Calculated properties

1. NbW3S8 (P-6m2): PBE+D3(BJ) DOS within ~0.4 eV of E_F 0.188 states/eV per atom
2. SrPd2As2 (I4/mmm), Ag-for-Pd substitution (AgPd), dopant: Ag, 10%: GGA-PBE DOS within ~0.4 eV of E_F 0.413 states/eV per atom
3. Ta2W3CN4 (P-6m2): GGA-PBEsol DOS within ~0.4 eV of E_F 0.394 states/eV per atom
4. Nb4CN2 (I-4m2), neutral Nb vacancy (VNb) (5-fold site), 35 atoms/cell: r2SCAN+SOC DOS within ~0.4 eV of E_F 0.412 states/eV per atom
5. PtAuSn8 (C2): r²SCAN DOS within ~0.4 eV of E_F 0.382 states/eV per atom
6. B20 MnSi, Zn-for-Si substitution (ZnSi), dopant: Zn, 12.5%: GGA-PBEsol DOS within ~0.4 eV of E_F 0.774 states/eV per atom, spin polarization around the Fermi energy -13.25 %, net μ_spin per cell 8.963 Bohr magnetons, largest atomic spin magnetic moment 1.491 Bohr magnetons
7. TiNbO4 (Cm): GGA-PBE (remark: doubtful) DOS within ~0.4 eV of E_F 0.417 states/eV per atom
8. ordered NbW0.5Mo0.5 (Pmm2), Pb-for-Nb substitution (PbNb) (site 2 of 4), dopant: Pb, 25%: GGA-PBEsol DOS within ~0.4 eV of E_F 0.658 states/eV per atom
9. NbSi5C3Ge3 (P3m1), N-for-C substitution (NC) (site 3 of 3), dopant: N, 8.33%: GFN1-xTB (tight binding) DOS within ~0.4 eV of E_F 0.556 states/eV per atom
10. AlWRu (P3m1), neutral W-on-Ru antisite defect (WRu), 27 atoms/cell: GGA-PBE DOS within ~0.4 eV of E_F 0.639 states/eV per atom
11. HfWVIrO8 (Pmmm): GGA-PBEsol DOS within ~0.4 eV of E_F 0.426 states/eV per atom, spin polarization around the Fermi energy 51.89 %, largest atomic spin magnetic moment 1.469 Bohr magnetons, ΔE_mix vs. Pmmm HfWV2O8 and Pmmm HfWIr2O8 12.27 meV/atom
12. alpha-ZrSi (Pnma), W-for-Zr substitution (WZr), dopant: W, 25%: BLYP DOS within ~0.4 eV of E_F 0.512 states/eV per atom
13. RuIr2NiAl4 (R-3m), Fe-for-Al substitution (FeAl) (next to 4 Ir, 1 Ni and 3 Ru), dopant: Fe, 6.25%: GGA-PBEsol DOS within ~0.4 eV of E_F 0.414 states/eV per atom, spin polarization around the Fermi energy -11.16 %, net μ_spin per cell 3.507 Bohr magnetons, largest atomic spin magnetic moment 2.926 Bohr magnetons
14. ordered W0.5Mo0.5N (Pmc21), Ta-for-W substitution (TaW), dopant: Ta, 25%: GGA-PBE DOS within ~0.4 eV of E_F 0.413 states/eV per atom
15. HfReS2Se2 (P-6m2): DFT-LDA DOS within ~0.4 eV of E_F 0.443 states/eV per atom
16. hcp Cu, Zn substitutional (ZnCu), biaxial ε_∥ = -1.2% on (0001), 2.78% Zn: optB88-vdW DOS within ~0.4 eV of E_F 0.306 states/eV per atom
17. In3P2As (P-3m1), neutral native P interstitial (P(i)), 24 atoms/cell: GGA-PBEsol DOS within ~0.4 eV of E_F 0.346 states/eV per atom
18. AgCu2Sn (P21/m): GGA-PBE DOS within ~0.4 eV of E_F 0.240 states/eV per atom
19. NbTiC2 (P4/mmm): GGA-PBEsol DOS within ~0.4 eV of E_F 0.312 states/eV per atom
20. dhcp Al, neutral native Al interstitial (Al(i)), 36 atoms/cell: LAK DOS within ~0.4 eV of E_F 0.348 states/eV per atom
21. FeSe, two-dimensional crystal: GGA-PBEsol (remark: doubtful) DOS within ~0.4 eV of E_F 0.725 states/eV per atom
22. BaSi2 (P6/mmm): r2SCAN+D3(BJ) DOS within ~0.4 eV of E_F 0.486 states/eV per atom
23. LiCuZr4S8 (I-4m2), neutral Cu-on-S antisite defect (CuS) (next to 1 Li and 3 Zr), 28 atoms/cell: GGA-PBE DOS within ~0.4 eV of E_F 0.430 states/eV per atom
24. Ga2NP (P3m1), neutral Ga-on-P antisite defect (GaP), 36 atoms/cell: GGA-PBEsol DOS within ~0.4 eV of E_F 0.093 states/eV per atom